First-principles data

1. nickel metaborate (space group C2/c, No. 15): HSE atomic volume 8 Å^3/atom
2. HfPtCu (space group Cmcm, No. 63), (010) surface: r²SCAN work function 4.5 eV
3. Rb$_{6}$S$_{5}$F$_{2}$ (space group P1, No. 1): r2SCAN+rVV10 E$_{form}$ -1.6 eV/atom
4. Ba$_{5}$CAs$_{2}$ (space group C2, No. 5): r²SCAN E$_{form}$ -0.8 eV/atom
5. CuGa$_{2}$RhS$_{5}$ (space group R3m, No. 160): r2SCAN+rVV10 crystal density 4.65 g cm⁻³, E$_{compound}$ − E$_{competing}$ phases 79 meV/atom, E$_{coh}$ per atom 4.14 eV/atom, D(E$_{F}$) 0.22 per eV per atom
6. CrNb$_{12}$O$_{10}$ (space group P4/mmm, No. 123), double counting: following, bands: pbesol, kelvin: 600: PBEsol+DMFT at 600 K percentage of magnetic-ion-derived states at the poorer edge of the DMFT gap E$_{g}$, reported as 0 if E$_{g}$ is zero or set by a wide band 0.00 %
7. Mg$_{5}$Mo$_{2}$O$_{8}$ (space group I4/mmm, No. 139): HSE average altermagnetic spin splitting (HSE06) 0.023 eV
8. Co$_{2}$NiZnGa$_{2}$ (space group P$\bar{3}$m1, No. 164): r²SCAN largest local moment 1.05 μB, volume magnetization μ$_{0M}$ 0.00 T, absolute DOS spin polarization at E$_{F}$ 0.00 %, magnetic energy difference ΔE = E$_{other}$ − E$_{FM}$ (lowest-energy other order) -46 meV per magnetic atom
9. Sn$_{4}$Si (space group P2/m, No. 10): r²SCAN atomic volume 32 Å^3/atom
10. TlFeO₃ (thallium iron oxide) (space group P6₃/mmc, no. 194): r2SCAN+rVV10 shear modulus 57 GPa, elastic modulus 153 GPa
11. KGd4H3Br8 (space group P21/m): r²SCAN compression modulus 20 GPa
12. ZrAs$_{2}$Se$_{5}$ (space group P$\bar{1}$, No. 2): r2SCAN+rVV10 calculated min. direct gap 0.66 eV
13. AlB$_{3}$C$_{3}$ (space group C2/m, No. 12): r²SCAN crystal density 2.55 g cm⁻³, E$_{compound}$ − E$_{competing}$ phases 63 meV/atom, E$_{coh}$ per atom 6.50 eV/atom
14. Sn$_{3}$Si$_{3}$Bi (space group P$\bar{3}$, No. 147): r²SCAN calculated band gap E$_{g}$ 0.0 eV
15. Ca2MnRuO6 (space group P21/c): r²SCAN crystal density 5.05 g cm⁻³, E$_{compound}$ − E$_{competing}$ phases -1 meV/atom, E$_{coh}$ per atom 5.43 eV/atom, D(E$_{F}$) 0.17 per eV per atom
16. Mn$_{2}$Pd$_{2}$ZnGa (space group P4/mmm, No. 123): r²SCAN compression modulus 117 GPa
17. V$_{3}$C$_{2}$ (space group Fddd, No. 70): r²SCAN net spin moment 0.0 Bohr magnetons per atom
18. Sc$_{4}$Si (space group P$\bar{1}$, No. 2): r²SCAN atomic volume 22 Å^3/atom
19. Ag$_{2}$CuPO$_{4}$ (space group P2$_{1}$/c, No. 14): r2SCAN+rVV10 (remark: the magnetic order is undecided) largest local moment 0.65 μB, volume magnetization μ$_{0M}$ 0.11 T, absolute DOS spin polarization at E$_{F}$ 86 %, magnetic energy difference ΔE = E$_{other}$ − E$_{FM}$ (lowest-energy other order) 0.0 meV per magnetic atom
20. MgBe$_{6}$C$_{2}$N$_{2}$ (space group R$\bar{3}$m, No. 166): r²SCAN atomic volume 7 Å^3/atom
21. Cr$_{2}$ZnGe (space group P2$_{1}$, No. 4), NSP calculation: r²SCAN atomic volume 13 Å^3/atom
22. NiFeAl$_{2}$S$_{5}$ (space group P222$_{1}$, No. 17): r2SCAN+rVV10 net spin moment 0.0 Bohr magnetons per atom
23. TiTeF$_{8}$ (space group P2$_{1}$/c, No. 14): r2SCAN+rVV10 E$_{form}$ -3.0 eV/atom
24. Zr$_{2}$Os$_{3}$Zn (space group P6$_{3}$/mmc, No. 194), (10$\bar{1}$2) surface: r²SCAN work function 3.9 eV